Simulation summary

## amorphous SnO2, one H2 molecule, at one cell's lowest site, centred 2.42 Å from the nearest atom of the undisturbed glass, closest contact H to O 2.08 Å
r2SCAN+rVV10 results
remark: not checked against measurements; a learned potential made the glass; for the intact gas, which may also react with the glass
binding energy of the dissolved species in the host (free gas as zero, negative if bound): 0.08 eV
ΔZPE of dissolution: 0.12 eV

## RuTi in Pm-3m, no. 221, titanium-site palladium, rich limits set by the pure elements or spontaneous vacancies, ignoring other compounds
optB86b-vdW on r2SCAN geometries results
remark: not checked against measurements; may not be converged with the cell's size
Pd impurity formation energy in the Ru-rich limit, referenced to bulk Pd: 0.47 eV
Pd impurity formation energy in the Ti-rich limit, referenced to bulk Pd: 2.00 eV

## NiSi2 in Fm-3m, Al on Ni's site
PBEsol on r2SCAN geometries results
remark: not checked against measurements
defect formation energy of dissolved Al, chemical potentials fixed by bulk Al and bulk Ni: 3.00 eV

## tungsten semicarbide (W2C) in P-31m, no. 162, carbon-site manganese, the lowest of the inequivalent sites, rich limits set by the pure elements or spontaneous vacancies, ignoring other compounds
optB86b-vdW on r2SCAN geometries results
remark: not checked against measurements
Mn impurity formation energy in the W-rich limit, referenced to bulk Mn: 3.30 eV
Mn impurity formation energy in the C-rich limit, referenced to bulk Mn: 3.46 eV

## vitreous GeSe2, one Ne atom, at one cell's lowest site, centred 3.58 Å from the nearest atom of the undisturbed glass, closest contact Ne to Se 3.58 Å
r2SCAN on r2SCAN+rVV10 geometries results
remark: not checked against measurements; a learned potential made the glass
binding energy of the dissolved species in the host (free gas as zero, negative if bound): -0.05 eV

## Ti2CN in I41/amd, no. 141, iron interstitial, an ordered alloy
r2SCAN results
remark: not checked against measurements
Fe defect formation energy (reference: elemental bulk Fe): 6.49 eV

## Sb atom inserted into amorphous W50Si20N30, relaxed from the largest voids, mean over sites
r2SCAN results
remark: not checked against measurements; a learned potential made the glass; an estimate, as the glass settled further at some sites
solution energy with respect to elemental bulk Sb: 1.39 eV

## niobium metal (Nb) in Im-3m, no. 229, B at a vacancy trap site, B next to 11 Nb, including the vacancy's formation, B taken from B2H6 with release of H2
RPBE on rescaled r2SCAN geometries results
remark: not checked against measurements
solution energy without ZPE correction: 1.60 eV
dissolution energy with r2SCAN zero-point correction: 1.20 eV

## Ti2AlN in P63/mmc, no. 194, gallium interstitial
r2SCAN results
remark: not checked against measurements
Ga defect formation energy (reference: elemental bulk Ga): 1.56 eV

## TiC in Fm-3m, interstitial O, most stable site, O takes a site of C and pushes that atom out, O next to 6 Ti and 1 C, host C displaced off the lattice sites, O taken from O2 gas
r2SCAN results
remark: not checked against measurements
solution energy without ZPE correction: -1.15 eV
E_sol (with ZPE): -1.13 eV

## nickel monoaluminide (NiAl) in Pm-3m, no. 221, aluminum-site antimony
optB86b-vdW on r2SCAN geometries results
remark: not checked against measurements
defect formation energy of dissolved Sb, chemical potentials fixed by bulk Sb and bulk Al: 2.05 eV

## TaN in P-6m2, Br trapped at a vacancy of N, Br next to 6 Ta and 8 N, including the vacancy's formation, Br taken from HBr with release of H2, removed N referred to the pure element
RPBE on rescaled r2SCAN geometries results
remark: not checked against measurements
solution energy without ZPE correction: 8.42 eV
dissolution energy with r2SCAN zero-point correction: 8.45 eV

## diniobium nitride (Nb2N) in P-31m, no. 162, F bound to the N vacancy, the lowest of the inequivalent N sites, F next to 6 Nb, including the vacancy's formation, F taken from HF with release of H2, removed N referred to the pure element
r2SCAN results
remark: not checked against measurements
solution energy without ZPE correction: 4.67 eV
E_sol (with ZPE): 4.60 eV

## RhAl in Pm-3m, Ag on Al's site
optB86b-vdW on r2SCAN geometries results
remark: not checked against measurements
defect formation energy of dissolved Ag, chemical potentials fixed by bulk Ag and bulk Al: 2.18 eV

## Ni2Al3 in P-3m1, no. 164, sulfur interstitial, most stable site, S takes a site of Ni and pushes that atom out, S next to 7 Al, host Ni displaced off the lattice sites, S taken from S2 gas
r2SCAN+rVV10 on rescaled r2SCAN geometries results
remark: not checked against measurements; the lowest interstitial has a host atom off its site, which may take a high barrier to reach; in the undisturbed crystal it would dissolve less, bind to vacancies more strongly and perhaps move faster
solution energy without ZPE correction: 0.53 eV
dissolution energy with r2SCAN zero-point correction: 0.55 eV

## TiSi in Pnma, interstitial Ar, most stable site, Ar next to 3 Ti and 1 Si, host Si displaced off the lattice sites, Ar taken from Ar gas
PBEsol on rescaled r2SCAN geometries results
remark: not checked against measurements; the small cell strains the interstitial, raising its energy
solution energy without ZPE correction: 9.81 eV
dissolution energy with r2SCAN zero-point correction: 9.86 eV